Rh₃W (P6₃/mmc), point defect Nb_Rh, sublattice concentration 1/18
functional: MS-B86bl
remark: doubtful: it includes the strain energy of another functional's geometry
substitution energy E_sub: 0.47 eV

SrAg6F8 (R-3), Cl substituting for F (7-fold site), 1 in 24
functional: HSE06 hybrid DFT
remark: doubtful: it includes the strain energy of another functional's geometry
substitution energy E_sub: 1.20 eV

Ge₃SiSr₄ (Pmm2), point defect As_Ge (site 3 of 3), sublattice concentration 1/12
functional: GGA-PBEsol
substitution energy E_sub: -0.39 eV

damiaoite (In₂Pt), point defect Rh_In, sublattice concentration 1/16
functional: rev-vdW-DF2
remark: doubtful
substitution energy E_sub: 0.97 eV

GeLi₂S₄Zn (Pc), point defect Sn_Ge, sublattice concentration 1/4
functional: vdW-DF3-opt2
substitution energy E_sub: 0.04 eV

CsF₃Ni (R3m), point defect Sb_Ni (site 1 of 2), sublattice concentration 1/6
functional: mBEEF
remark: doubtful: it includes the strain energy of another functional's geometry
substitution energy E_sub: 2.08 eV

AlAs₈Ga₇ (Fmm2), point defect Si_Ga (site 2 of 3), sublattice concentration 1/14
functional: PBEsol+D3
remark: doubtful: it includes the strain energy of another functional's geometry
substitution energy E_sub: 1.11 eV

V2Ir3Al (P4/mmm), Ge substituting for Al, 1 in 4
functional: HSE06 hybrid DFT
substitution energy E_sub: 1.62 eV

CrTi2MoN4 (P3m1), Co substituting for Cr, 1 in 4
functional: GGA-PBEsol
substitution energy E_sub: 2.13 eV

YB4 (P4/mbm), Lu substituting for Y, 1 in 8
functional: GGA-PBEsol
substitution energy E_sub: 0.37 eV

K3Na2I5 (Immm), Te substituting for I (next to 4 K and 2 Na), 1 in 15
functional: r²SCAN+D3(BJ)-ATM
remark: doubtful: it includes the strain energy of another functional's geometry
substitution energy E_sub: 2.72 eV

STe₇W₄ (Cm), point defect Cl_Te (site 2 of 7), sublattice concentration 1/14
functional: rev-vdW-DF2
remark: doubtful: it includes the strain energy of another functional's geometry
substitution energy E_sub: -0.02 eV

HgO₄W (C2/c), point defect F_O (4-fold site), sublattice concentration 1/16
functional: HSE06 hybrid DFT
remark: doubtful: it includes the strain energy of another functional's geometry
substitution energy E_sub: 0.41 eV

Ag6Zn6Sn (C2/m), Cu substituting for Ag (site 3 of 3), 1 in 12
functional: MACE-MPA-0 (machine-learned potential)
substitution energy E_sub: 0.23 eV

Al₂InP₂Sb (Cm), point defect Se_P (next to 3 Al and 1 In), sublattice concentration 1/12
functional: r²SCAN+D4
remark: doubtful
substitution energy E_sub: 0.62 eV

wolframite-type GaTaO4 (P2/c), Bi substituting for Ga, 1 in 4
functional: HSE06 hybrid DFT
substitution energy E_sub: 3.23 eV

GaSbTa₆ (Pm3̄), point defect Mo_Ta, sublattice concentration 1/24
functional: BEEF-vdW
remark: doubtful: it includes the strain energy of another functional's geometry
substitution energy E_sub: -0.22 eV

Al₅S₈ (F4̄3m), point defect P_S (3-fold site), sublattice concentration 1/32
functional: r2SCAN meta-GGA
substitution energy E_sub: 0.23 eV

NiSi₂ (Fm3̄m), point defect Sc_Ni, sublattice concentration 1/8
functional: HSE06 hybrid DFT
substitution energy E_sub: 2.61 eV

MoN (P3m1), point defect Co_Mo, sublattice concentration 1/18
functional: GGA-PBEsol
substitution energy E_sub: 0.56 eV

CaO₃Ti (Imma), point defect S_O (4-fold site), sublattice concentration 1/24
functional: r2SCAN meta-GGA
substitution energy E_sub: 4.43 eV

S₂Ta (R3̄m), point defect Bi_Ta, sublattice concentration 1/8
functional: rVV10
substitution energy E_sub: 3.56 eV

Ba₂Bi₂Zn (Cmc2₁), point defect Se_Bi (8-fold site), sublattice concentration 1/12
functional: r²SCAN+D3(BJ)
remark: doubtful
substitution energy E_sub: -1.74 eV

LaAgZn2 (Fm-3m), Al substituting for Zn, 1 in 16
functional: GGA-PBEsol
substitution energy E_sub: -0.02 eV

Sc₈SeSi₃Te₄ (R3̄m), point defect Bi_Sc (next to 3 Si and 3 Te), sublattice concentration 1/16
functional: HSE06 hybrid DFT
substitution energy E_sub: 2.92 eV

Ba₂BiLuO₆ (C2/m), point defect Si_Bi, sublattice concentration 1/4
functional: GGA-PBEsol
substitution energy E_sub: -3.05 eV

MgAl2O4 spinel (Fd-3m), Pt substituting for Mg, 1 in 8
functional: DFT-LDA
remark: doubtful: it includes the strain energy of another functional's geometry
substitution energy E_sub: 9.08 eV

CoFeGaNi (I4̄m2), point defect Au_Co, sublattice concentration 1/8
functional: SCAN+rVV10
remark: doubtful: it includes the strain energy of another functional's geometry
substitution energy E_sub: 0.73 eV

Ir5Al6 (C2/m), Sn substituting for Al (12-fold site), 1 in 18
functional: MACE-MPA-0 (machine-learned potential)
substitution energy E_sub: 1.87 eV

CaLa2Se4 (P2/m), Na substituting for Ca, 1 in 4
functional: BLYP
remark: doubtful: it includes the strain energy of another functional's geometry
substitution energy E_sub: 2.58 eV

Ta (Im3̄m), point defect Cr_Ta, sublattice concentration 1/32
functional: r²SCAN+rVV10
substitution energy E_sub: 0.59 eV

V4AlSe8 (F-43m), Mo substituting for V, 1 in 8
functional: GGA-PBEsol
substitution energy E_sub: 0.28 eV